DFT results

Within rVV10, ordered As2Se1.5Te1.5 [No. 8] (-3% isotropic strain within the (100) plane) is found to have a volume of 26 Å³/atom.

Within DFT (LDA), In4NP2Sb [P3m1] is found to have a density of states within about 0.2 eV of the Fermi level of 0.120 states/eV per atom.